compound	space group	system	functional	remark	result	measured
SiCl<sub>2</sub>F<sub>3</sub>I	Cmce, No. 64	at p = 2 GPa	LDA	-	mean electron mass 1.38 electron masses	-
Al<sub>5</sub>Zn<sub>3</sub>Sr<sub>2</sub>	P-4m2, No. 115	(110) in-plane biaxial strain of +3%, no out-of-plane cell relaxation	PET-OMAD-S (machine-learned potential)	-	energy relative to the unstrained cell 14.03 meV/atom; mean in-plane stress, positive in tension 3.404 GPa	-
BiCuAg	I4/mmm, No. 139	-	HSE06	-	density of states within about 0.2 eV of the Fermi level 0.360 states/eV per atom	-
AgBaF<sub>6</sub>	C2/m, No. 12	-	OFR2	-	volume 14.5 Å³ per atom	-
In<sub>2</sub>Ag<sub>2</sub>MgSr	P-3m1, No. 164	-	r2SCAN+SOC	-	density of states within about 0.2 eV of the Fermi level 0.394 states/eV per atom	-
Mo<sub>2</sub>Ti<sub>4</sub>W<sub>2</sub>Ta	C2/m, No. 12	-	HSE06	-	calculated band gap 0.00 eV	-
Cs<sub>6</sub>O<sub>2</sub>ClBr	Cmmm, No. 65	-	PBEsol	-	density 4.394 g/cm³; mean distance to the nearest neighbour 3.015 Å; lattice constant a 10.95 Å; lattice constant b 10.96 Å; lattice constant c 5.946 Å; mean distance from the Cs site to its 2 nearest neighbours 2.893 Å	-
In<sub>9</sub>Ir<sub>2</sub>Ca	P6/mmm, No. 191	-	vdW-DF-cx	-	calculated band gap 0.00 eV	-
NiCoAl<sub>3</sub>	P3m1, No. 156	-	r2SCAN	-	volume 13.4 Å³ per atom	-
MnFeCo3Ni3	Cccm	+2% biaxial strain in the (001) plane, other dimensions held	PBEsol	-	density of states within about 0.4 eV of the Fermi level 1.237 states/eV per atom; spin polarisation near the Fermi level -14.81 %; largest spin moment on one atom 2.838 μB; energy relative to the unstrained cell 10.32 meV/atom; mean in-plane stress, positive in tension 7.382 GPa	-
PbTe	P6<sub>3</sub>/mmc, No. 194	uniaxial strain ε = +1% along [0001]	LDA	-	calculated band gap 0.00 eV	unstrained PbTe (cubic, Fm-3m): band gap = 0.31 eV (298 K)
C<sub>8</sub>H<sub>6</sub>Br<sub>4</sub>	P-1, No. 2	at p = 2 GPa	r2SCAN+D3(BJ)	-	calculated smallest direct gap 3.239 eV	-
6R-TaS<sub>2</sub>	-	-2.4% [1-100] uniaxial strain, lateral dimensions fixed	LDA	-	calculated band gap 0.00 eV	-
BeCuSe<sub>2</sub>	I-42d, No. 122	-	LDA	doubtful: it includes the strain energy of another functional's geometry	energy of formation -0.39 eV per atom	-
Co<sub>7</sub>W	Fm-3m, No. 225	ε<sub>biax</sub> = -1% in the (001) plane	PBEsol+DMFT	-	largest lasting moment of a d shell in the paramagnet 0.823 μB; largest instantaneous moment of a d shell 1.649 μB; mass enhancement of the quasiparticles 1.810	-
TiMoMn4	F-43m	-	HSE06	-	calculated band gap 0.00 eV	-